Calculated properties

Within LDA, monoclinic CuAlSSe(010) surface (space group No. 9) (d_slab = 15.3 Å) is found to have an ionisation energy of 5.59 eV. Within r²SCAN, monoclinic Y6AsSb5 (space group No. 12) is found to have a ΔH_f of -1.47 eV/atom. Within HISS, a (100) surface slab of barium thioaluminate (BaAl2S4) (roughly 8 angstroms thick, using the ordered phase's crystallographic axes, outermost sulfur atoms replaced by tellurium) is found to have a calculated bandgap of 3.73 eV. Within optB86b-vdW, monoclinic RuSeTe(010) surface (space group No. 14) (d_slab = 12.3 Å) is found to have an ionisation energy of 4.92 eV. tetragonal Fe2Ge(001) surface (space group No. 139) (d_slab = 11.6 Å) was studied in HSE, where its total magnetic moment per atom equals 1.92 μ_B/atom. Within optB88-vdW, tetragonal ZrTaSi(100) surface (space group No. 129) (d_slab = 3.8 Å) is found to have a vacuum work function of 4.02 eV. The (100) surface of Ba2CuN2 (space group I4/mmm) (8.0 Å film) was studied in LDA, where its electronic density of states near the Fermi level (within about 0.2 eV) equals 0.790 states/eV per atom. Within GGA-PBEsol, triclinic Ti5Mo (space group No. 2) is found to have a ΔH_f of -0.03 eV/atom. hexagonal SrPtIn(10-10) surface (space group No. 189) (d_slab = 19.7 Å) was studied in r2SCAN+SOC, where its vacuum work function equals 2.51 eV. A neutral tantalum vacancy (VTa) in hexagonal TaW4N5 (space group No. 187) (40-atom supercell, elemental reference states) was studied in vdW-DF-cx (remark: doubtful: it includes the strain energy of another functional's geometry), where its energy of formation equals 0.99 eV. Palladium-site platinum (PtPd) (site 2 of 3) in orthorhombic Pd3Cu3In2 (space group No. 47) (1 of 12 replaced) was studied in r²SCAN, where its substitution energy equals -0.12 eV. Within r²SCAN, monoclinic Fr5RbH2Cl4 (space group No. 8) (near configuration) is found to have a calculated maximum gap around the Fermi energy of 3.095 eV and a calculated highest occupied to lowest unoccupied eigenvalue gap of 3.095 eV.